DFT results

| crystal | space group | case | theory | longest Ca bond length in the first coordination shell [Å] | (001) out-of-plane strain [%] |
|---|---|---|---|---|---|
| orthorhombic Ca2In | Pnma | +1% (001) biaxial strain | r2SCAN | 4.090 | -0.553 |